Simulation summary

the Rh_6 cluster on α-cristobalite SiO2(101) (4.9 NH2/nm²) (lowest total energy among the structures sampled, no cluster-surface reaction) was studied in HSE06+D3(BJ)//r²SCAN+rVV10 (remark: the same calculation in r2SCAN+rVV10 missed its lab check; may include a change of the surface itself; includes a change of depth between the clusters; rests on an intact structure that is metastable against reacting with the surface; the surface is metastable, as it has a lower form), where its fragmentation energy, N → 4 + 2 atoms, both fragments adsorbed equals 1.57 eV.